DFT results

a fit to the RPA's screening (on r2SCAN's bands) run on ZnTe (P42/mnm) finished: screening parameter = 1.15 Å⁻¹
r²SCAN run on Hf3Ti3N5 (Cm) finished: theoretical density = 9.82 g cm⁻³, formation energy ΔEcp relative to the most competing phases = 55 meV/atom, E_coh = 6.95 eV per atom, D(EF) = 0.44 per eV per atom
the study of a defect in HSE06 (with r2SCAN+rVV10's lattice and size correction) run on W2AlTlO8 (P-3m1), O-site F finished: dopant donor level below the CBM (HSE06) = 2.28 eV, HSE06 defect acceptor level above the VBM = 4.49 eV, HSE06 energy separation between the deepest defect level and the nearest band edge = 2.28 eV
r2SCAN+rVV10 run on Ba4(CN2)2N (C2/m) finished: calculated bandgap = 0.00 eV
r²SCAN run on half-Heusler IrZrAs(100) slab finished: surface energy σ = 1.96 J/m2
r²SCAN run on Al4Pt2Ir2Co (I4/mmm) finished: volume = 13.4 Å³/atom
r²SCAN run on Ca8SrN6 (C2/m) finished: magnetization M = 0.00 μB/atom
PBE0 run on Y7GdSi8O28 (P1) finished: heat of formation = -3.37 eV per atom